H2O2 adsorbed on bare Mo(110), coverage 0.89 per nm², reacted: split into 2 × OH (on Mo), 1 O-O bond opened
functional: RPBE
shortest bond length between an O atom of the adsorbate and an Mo atom of the surface: 2.16 Å

O adatom on clean β-Mo2N(001), coverage 0.69 per nm²
functional: r2SCAN+rVV10
remark: the surface is metastable, as it has a lower form
shortest bond length between an O atom of the adsorbate and an Mo atom of the surface: 1.99 Å